Compound, Space group, Case, Method, Result
TaVCo4 (111) surface, No. 216, -, r²SCAN, surface energy 2.89 J/m²
PrInO3, Pnma, -, r²SCAN, shear modulus 65 GPa; Young's modulus 171 GPa
Mg4Nb2O9, No. 165, -, r2SCAN+rVV10, lattice thermal conductivity in its best direction at 300 K by the Boltzmann equation in r2SCAN 8.47 W/(m K)
Bi2SeS2, No. 166, -, "AMSET without the carriers' screening of phonons (r2SCAN's bands fitted to HSE06's, with spin-orbit coupling)", share of polar phonons in the pure crystal's scattering of electrons at 600 K 96 %; ratio of the best axis's peak power factor with electrons at 600 K by AMSET to the worst axis's at that doping 28.8; peak power factor with electrons at 600 K by AMSET along the best axis 6.1 μW/(cm K²); conductivity with 10¹⁹ electrons per cm³ at 600 K by AMSET 93 S/cm; mobility with 10¹⁹ electrons per cm³ at 600 K by AMSET 58 cm²/(V s)
stannite Cu2BeSnS4, -, -, r²SCAN, lattice thermal conductivity in its best direction at 300 K by the Boltzmann equation in r2SCAN 7.24 W/(m K); mean lattice thermal conductivity with one isotope of each element at 300 K by the Boltzmann equation in r2SCAN 7.21 W/(m K); share of the heat-carrying phonons' scattering that is by four-phonon collisions at 300 K by the Boltzmann equation in r2SCAN 12.9 %; free path beyond which half of the heat is carried at 300 K by the Boltzmann equation in r2SCAN 124.6 nm; lattice thermal conductivity along a at 300 K by the Boltzmann equation in r2SCAN 7.24 W/(m K); lattice thermal conductivity along b at 300 K by the Boltzmann equation in r2SCAN 7.24 W/(m K)
CaAl2O4, No. 11, -, Boltzmann equation in r2SCAN, "share of the lattice thermal conductivity that is tunnelling between modes at 300 K by the Boltzmann equation in r2SCAN 3.25 %; ratio of the best direction's lattice thermal conductivity to the worst's at 300 K by the Boltzmann equation in r2SCAN 1.78; lattice thermal conductivity in r2SCAN at 300 K in the worst direction 12.15 W/(m K); mean width of the phonons, as a share of their frequency, at 300 K by the Boltzmann equation in r2SCAN 1.06 %; mean lattice thermal conductivity at 300 K by the Boltzmann equation in r2SCAN 16.68 W/(m K)"
Ac5GaTe4, No. 87, -, r2SCAN+rVV10, shear modulus 27 GPa; Young's modulus 68 GPa
LaGaTe2, No. 26, -, HSE, density 6.13 g/cm³; energy above competing phases 61 meV/atom
AgMgInSe3, No. 8, -, r²SCAN, lattice thermal conductivity in its best direction at 300 K by the Boltzmann equation in r2SCAN 1.79 W/(m K); rise in the lattice thermal conductivity in r2SCAN at 300 K with one isotope of each element 1.11 %
MnGe2, No. 140, -, r²SCAN, net moment 0.00 μB per atom
Ba3ThTe7, No. 44, -, r2SCAN+rVV10, lattice thermal conductivity along a at 300 K by the Boltzmann equation in r2SCAN 0.80 W/(m K); lattice thermal conductivity along b at 300 K by the Boltzmann equation in r2SCAN 0.58 W/(m K); lattice thermal conductivity along c at 300 K by the Boltzmann equation in r2SCAN 0.65 W/(m K); free path beyond which half of the heat is carried at 300 K by the Boltzmann equation in r2SCAN 12.6 nm; mean lattice thermal conductivity with one isotope of each element at 300 K by the Boltzmann equation in r2SCAN 0.68 W/(m K); share of the heat-carrying phonons' scattering that is by four-phonon collisions at 300 K by the Boltzmann equation in r2SCAN 12.5 %
Mg3CdS4, No. 31, -, r2SCAN+rVV10, "lowest optical vibration at Γ 54 cm⁻¹; highest vibration at Γ, with the longitudinal shift 423 cm⁻¹; mean frequency of the polar vibrations 255 cm⁻¹"
In2MoO6, No. 136, temperature: 300, HSE, lattice thermal conductivity in its best direction at 300 K by the Boltzmann equation in HSE06 6.00 W/(m K); mean lattice thermal conductivity with one isotope of each element at 300 K by the Boltzmann equation in HSE06 5.89 W/(m K); share of the heat-carrying phonons' scattering that is by four-phonon collisions at 300 K by the Boltzmann equation in HSE06 9.7 %; free path beyond which half of the heat is carried at 300 K by the Boltzmann equation in HSE06 14.3 nm; lattice thermal conductivity along a at 300 K by the Boltzmann equation in HSE06 6.00 W/(m K); lattice thermal conductivity along b at 300 K by the Boltzmann equation in HSE06 6.00 W/(m K)
lithium niobate-type MgTiO3, -, -, r²SCAN, lattice thermal conductivity in its best direction at 300 K by the Boltzmann equation in r2SCAN 12.75 W/(m K)
Ti4GeN3, No. 194, -, "r2SCAN, from the Fermi surface", mean plasma frequency 4.33 eV
ThOSe, P4/nmm, temperature: 300, HSE, lattice thermal conductivity in its best direction at 300 K by the Boltzmann equation in HSE06 9.50 W/(m K); mean lattice thermal conductivity with one isotope of each element at 300 K by the Boltzmann equation in HSE06 8.20 W/(m K); share of the heat-carrying phonons' scattering that is by four-phonon collisions at 300 K by the Boltzmann equation in HSE06 4.9 %; free path beyond which half of the heat is carried at 300 K by the Boltzmann equation in HSE06 20.7 nm; lattice thermal conductivity along a at 300 K by the Boltzmann equation in HSE06 9.50 W/(m K); lattice thermal conductivity along b at 300 K by the Boltzmann equation in HSE06 9.50 W/(m K)